Calculated properties

When TiMn₇Ca₃Sr₅O₂₄ (Cm) is calculated with r2SCAN+U, the electrons per atom (filled shells, Mn 3d) is 4.8, the band centre from the valence band top (filled shells, Mn 3d) is -4.24 eV, the electrons per atom (filled shells, Ti 3d) is 2.0, the band centre from the valence band top (filled shells, Ti 3d) is -3.50 eV, the electrons per atom (filled shells, O 2p) is 5.1 and the band centre from the valence band top (filled shells, O 2p) is -2.45 eV. When C₁₃H₁₃BrO₄S (P1̄) is calculated with r2SCAN+rVV10, the electrons per atom (filled shells, C 2p) is 2.8, the band centre from the valence band top (filled shells, C 2p) is -5.23 eV, the electrons per atom (filled shells, H 1s) is 0.7, the band centre from the valence band top (filled shells, H 1s) is -5.65 eV, the electrons per atom (filled shells, O 2p) is 4.5 and the band centre from the valence band top (filled shells, O 2p) is -4.28 eV. We ran r2SCAN on Ru₂Lu₃Ge₃ (Cmcm) and found that its electrons per atom (filled shells, Ge 4s) is 1.3, its band centre from the Fermi level (filled shells, Ge 4s) is -9.13 eV, its electrons per atom (filled shells, Ge 4p) is 2.9 and its band centre from the Fermi level (filled shells, Ge 4p) is -3.19 eV. When RhCa₄Ge (C2/c) is calculated with r2SCAN, the electrons per atom (filled shells, Rh 4d) is 9.0, the band centre from the Fermi level (filled shells, Rh 4d) is -1.88 eV, the electrons per atom (filled shells, Ge 4s) is 1.8, the band centre from the Fermi level (filled shells, Ge 4s) is -7.95 eV, the electrons per atom (filled shells, Ge 4p) is 4.3 and the band centre from the Fermi level (filled shells, Ge 4p) is -1.57 eV. We ran r2SCAN on Al₂Te₂O₇ (C2/c) and found that its electrons per atom (filled shells, Al 3p) is 0.7, its band centre from the valence band top (filled shells, Al 3p) is -4.24 eV, its electrons per atom (filled shells, Te 5s) is 1.4, its band centre from the valence band top (filled shells, Te 5s) is -8.37 eV, its electrons per atom (filled shells, Te 5p) is 1.9 and its band centre from the valence band top (filled shells, Te 5p) is -4.79 eV. When NpZnRbTe₃ (Cmcm) is calculated with r2SCAN+rVV10, the electrons per atom (filled shells, Rb 4p) is 6.0, the band centre from the valence band top (filled shells, Rb 4p) is -11.93 eV, the electrons per atom (filled shells, Zn 3d) is 10, the band centre from the valence band top (filled shells, Zn 3d) is -7.73 eV, the electrons per atom (filled shells, Np 6d) is 2.1 and the electrons per atom (filled shells, Np 5f) is 4.2. When Cu₃Pt₄Ni (I4/mmm) is calculated with r2SCAN, the electrons per atom (filled shells, Ni 3d) is 8.7, the band centre from the Fermi level (filled shells, Ni 3d) is -2.18 eV, the electrons per atom (filled shells, Pt 5d) is 9.1, the band centre from the Fermi level (filled shells, Pt 5d) is -3.21 eV, the electrons per atom (filled shells, Cu 3d) is 9.7 and the band centre from the Fermi level (filled shells, Cu 3d) is -2.42 eV. When YPbLiCl₆ (P3̄1c) is calculated with r2SCAN+rVV10, the electrons per atom (filled shells, Pb 6s) is 2.0, the band centre from the valence band top (filled shells, Pb 6s) is -5.84 eV, the electrons per atom (filled shells, Pb 6p) is 1.2, the electrons per atom (filled shells, Y 4d) is 1.6, the electrons per atom (filled shells, Cl 3p) is 5.5 and the band centre from the valence band top (filled shells, Cl 3p) is -1.81 eV. We ran r2SCAN on ordered MgZrGa₀.₅Al₀.₅ (P6̄m2) and found that its electrons per atom (filled shells, Zr 4d) is 3.3, its band centre from the Fermi level (filled shells, Zr 4d) is -1.65 eV, its electrons per atom (filled shells, Ga 4s) is 1.3, its band centre from the Fermi level (filled shells, Ga 4s) is -6.68 eV, its electrons per atom (filled shells, Ga 4p) is 3.0 and its band centre from the Fermi level (filled shells, Ga 4p) is -2.28 eV. We ran r2SCAN on PdMgP (P2₁/m) and found that its electrons per atom (filled shells, Pd 4d) is 9.3, its band centre from the Fermi level (filled shells, Pd 4d) is -3.71 eV, its electrons per atom (filled shells, P 3p) is 4.3 and its band centre from the Fermi level (filled shells, P 3p) is -3.96 eV. We ran r2SCAN on Ga₂IrCr (Fm3̄m) and found that its electrons per atom (filled shells, Ga 4p) is 2.2 and its band centre from the Fermi level (filled shells, Ga 4p) is -4.89 eV. We ran r2SCAN+rVV10 on C2H3K2O5P (P21/c) and found that its electrons per atom (filled shells, K 3p) is 6.0, its band centre from the valence band top (filled shells, K 3p) is -11.14 eV, its electrons per atom (filled shells, H 1s) is 0.5, its band centre from the valence band top (filled shells, H 1s) is -5.19 eV, its electrons per atom (filled shells, C 2p) is 2.5 and its band centre from the valence band top (filled shells, C 2p) is -4.47 eV. When Ga₉Pd₃Yb₂ (C2/c) is calculated with r2SCAN, the electrons per atom (filled shells, Ga 4s) is 1.0, the band centre from the Fermi level (filled shells, Ga 4s) is -6.69 eV, the electrons per atom (filled shells, Ga 4p) is 2.0 and the band centre from the Fermi level (filled shells, Ga 4p) is -3.86 eV. We ran r2SCAN on FeVB₃ (Cmcm) and found that its electrons per atom (filled shells, V 3d) is 3.9, its band centre from the Fermi level (filled shells, V 3d) is -3.31 eV, its electrons per atom (filled shells, Fe 3d) is 6.8, its band centre from the Fermi level (filled shells, Fe 3d) is -2.87 eV, its electrons per atom (filled shells, B 2p) is 2.6 and its band centre from the Fermi level (filled shells, B 2p) is -5.98 eV. When ZrTl₂I₄Cl₂ (C2/m) is calculated with r2SCAN+rVV10, the electrons per atom (filled shells, Tl 6s) is 2.0, the band centre from the valence band top (filled shells, Tl 6s) is -4.08 eV, the electrons per atom (filled shells, Tl 6p) is 0.8, the electrons per atom (filled shells, Zr 4d) is 2.5, the electrons per atom (filled shells, I 5p) is 5.2 and the band centre from the valence band top (filled shells, I 5p) is -1.40 eV. We ran r2SCAN on LaPd4Te2 (P42/mnm) and found that its electrons per atom (filled shells, Te 5s) is 1.6, its band centre from the Fermi level (filled shells, Te 5s) is -12.57 eV, its electrons per atom (filled shells, Te 5p) is 4.1 and its band centre from the Fermi level (filled shells, Te 5p) is -4.42 eV.